First-principles data

At the HSE12s level, cubic CaSrSi (space group #216) shows a calculated band gap of 0.84 eV.

At the LDA level, tetragonal Mg2LiNi (space group #123) (with the lattice vectors of Mg2PdNi) shows a calculated band gap of 0.00 eV.